Computed values

Formula & System & Theory & Remark & E_ads of the molecule (negative = bound) [eV] \\
\hline
amorphous HfO2 surface with 6.7 F atoms per nm² & tricarbonyl(trimethylenemethane)ruthenium adsorbed on a full inhibitor layer of butanethiol (bound by BuSH + F* → C4H9S* + HF; 4.2 per nm²), 1.19 nm² surface unit cell & rev-vdW-DF2//r2SCAN+rVV10 & not checked against measurements; one patch of a glass that a learned potential made; the slab has a lower form & -0.60 \\
(2×1) oxygen-covered W(110) surface (½ ML in threefold sites) & tetrakis(dimethylamido)hafnium adsorbed on a full inhibitor layer of butanethiol (bound by BuSH → C4H9S* + ½ H2; 5.3 per nm²), 1.70 nm² surface unit cell & rev-vdW-DF2//r2SCAN+rVV10 & not checked against measurements & -0.51 \\
clean TiN(100) surface & H2 adsorbed on a full inhibitor layer of methanethiol (bound by MeSH → CH3S* + ½ H2; 6.2 per nm²), 1.78 nm² surface unit cell & optB88-vdW//r2SCAN+rVV10 & r2SCAN+rVV10 missed its lab check on layers' densities and losses & -0.08 \\
methylated a-SiO2 slab modeling SiOCH, bearing 2.8 Si-CH3 groups and 1.4 OH groups per nm² & H2 adsorbed on a full inhibitor layer of (dimethylamino)dimethyl(octyl)silane (bound by SiMe2(nOct)(NMe2) + H* → SiC10H23* + C2H7N; 0.7 per nm²), 1.45 nm² surface unit cell & rev-vdW-DF2//r2SCAN+rVV10 & r2SCAN+rVV10 missed its lab check on layers' densities and losses; one patch of a glass that a learned potential made; the slab may have a lower form & -0.09 \\
hydroxylated m-ZrO2(-111), bridging OH coverage 4.5 nm⁻² & tricarbonyl(cycloheptatriene)molybdenum adsorbed, 1.33 nm² surface unit cell & optB88-vdW//r2SCAN+rVV10 & not checked against measurements; a lower, reacted state exists; includes a rearrangement of the surface & -1.11 \\
clean Pt(111) surface & tricarbonyl(trimethylenemethane)ruthenium adsorbed on a full inhibitor layer of butanal (bound by butanal → C4H7O* + ½ H2; 5.4 per nm²), 1.67 nm² surface unit cell & rev-vdW-DF2//r2SCAN+rVV10 & not checked against measurements; the reference layer relaxed to a lower form & -0.34 \\
clean Ta(110) surface & bis(ethylcyclopentadienyl)ruthenium adsorbed, 1.23 nm² surface unit cell & RPBE//r2SCAN+rVV10 & not checked against measurements; the adsorbed molecule has a nearly broken bond & -1.40 \\
clean Cu(111) surface & tricarbonyl(1,3-cyclohexadiene)ruthenium adsorbed on a full inhibitor layer of acetylacetone (enol) (bound by Hacac → C5H7O2* + ½ H2; 2.7 per nm²), less one molecule per cell,, 1.48 nm² surface unit cell & r2SCAN+rVV10 & not checked against measurements; the inhibitors move aside, over an unknown barrier & -1.30 \\
OH-terminated 4H-SiC(0001) (one OH per surface Si atom) & (1-ethyl-1,4-cyclohexadiene)(ethylbenzene)ruthenium adsorbed, 0.98 nm² surface unit cell & rev-vdW-DF2//r2SCAN+rVV10 & not checked against measurements; crowded by its periodic images; on the hexagonally stacked one of this polytype's two terraces & -0.77 \\
Co native oxide surface model: wurtzite CoO(0001), 5.7 OH/nm², all bridging & bis(dimethylamino)dimethylsilane adsorbed, 1.40 nm² surface unit cell & r2SCAN+rVV10 & not checked against measurements; includes a rearrangement of the surface & -1.12 \\
wurtzite ZnO(0001) surface hydroxylated with 5.6 OH/nm² at bridging sites & MoCl5 adsorbed, 1.08 nm² surface unit cell & r2SCAN+rVV10 & not checked against measurements; includes a rearrangement of the surface; the polar slab has an unscreened field & -4.81 \\
clean Mo(110) surface & tris(tert-butoxy)(hydroxy)silane adsorbed on a full inhibitor layer of aniline (bound by aniline → C6H6N* + ½ H2; 2.6 per nm²), less one molecule per cell,, 1.54 nm² surface unit cell & optB88-vdW//r2SCAN+rVV10 & not checked against measurements & -1.58 \\
amorphous RuO2 film on Ru(0001) bearing 3.8 OH/nm² (model of the native oxide on Ru) & HfCl4 adsorbed on a full inhibitor layer of pyridine (bound by pyridine → pyridine*; 1.9 per nm²), less one molecule per cell,, 1.57 nm² surface unit cell & optB88-vdW//r2SCAN+rVV10 & not checked against measurements; a better pose may have been missed; its electronic state is in doubt; one patch of a glass that a learned potential made & -2.56 \\
amorphous TiO2 with 4.1 OH per nm², carrying the product of O-H* + Ru(chd)(CO)3 → O-Ru(CO)3(chd·H)* & H2 adsorbed, 1.46 nm² surface unit cell & rev-vdW-DF2//r2SCAN+rVV10 & not checked against measurements; one patch of a glass that a learned potential made & -0.10 \\
amorphous MoO3 with 4.1 OH/nm² (model of the native oxide on Mo) & MoCl5 adsorbed on a full inhibitor layer of bis(dimethylamino)dimethylsilane (bound by SiMe2(NMe2)2 + H* → SiC4H12N* + C2H7N; 2.0 per nm²), 1.46 nm² surface unit cell & HSE06-D3(BJ)//r2SCAN+rVV10 & not checked against measurements; a structure isn't fully relaxed; one patch of a glass that a learned potential made & -0.85 \\
clean Ru(0001) surface & tricarbonyl(trimethylenemethane)ruthenium adsorbed on a full inhibitor layer of butyl(dimethylamino)dimethylsilane (bound by SiMe2(nBu)(NMe2) → SiC8H20N* + ½ H2; 1.9 per nm²), less one molecule per cell,, 1.57 nm² surface unit cell & r2SCAN+rVV10 & not checked against measurements & -3.97 \\